DFT results

* GaPdLa2 [P4/mmm]: DFT-PBEsol average Fermi velocity 3.694 10⁵ m/s, arithmetic mean of the Voigt and Reuss shear moduli 18.63 GPa, E_VRH 51.17 GPa, elastic tensor component C11 93.49 GPa, elastic tensor component C12 48.88 GPa, elastic tensor component C13 60.52 GPa
* SrAuP [Cmc21], (100) surface, 12.0 Å film: DFT-PBEsol average nearest-neighbour interatomic distance 2.606 Å, extent of the slab's atomic coordinates along the surface normal 9.248 Å, minimum distance between any two atoms 2.390 Å